Computed values

When a V<sub>Zr</sub>[0] center (site 2 of 2) in a sheet of Zr<sub>3</sub>TaSe<sub>8</sub> (36-site supercell) is calculated with optPBE-vdW, the work function φ is 5.89 eV.
When Au<sub>4</sub>Cu (100) (I4/m) (9.6 Å slab) is calculated with hybrid DFT (HSE06), the work function φ is 4.86 eV.
We ran HISS on the (11-20) surface of NiAuSnBi (P3m1) (8.4 Å film) and found that its work function φ is 4.63 eV.
We ran r²SCAN+rVV10 on a nanosheet of HfVS<sub>2</sub>TeSe and found that its work function φ is 5.62 eV.
When Y<sub>2</sub>NiIn (110) (P4/mmm) (4.8 Å slab) is calculated with hybrid DFT (HSE06), the work function φ is 3.10 eV.
When a (001) film of CoNi2 (about 10 Å thick, with Pt for the outermost Ni) is calculated with AM05, the work function φ is 5.09 eV.
When a (110)-cut slab of Y<sub>2</sub>CuGa (thickness ~7 Å, Al replacing the outermost Ga atoms) is calculated with DFT (PBEsol), the work function φ is 3.77 eV.
We ran r²SCAN+D3(BJ)-ATM on Ca<sub>3</sub>PdZn<sub>8</sub> (100) (C2/m) (8.7 Å slab) and found that its work function φ is 3.47 eV.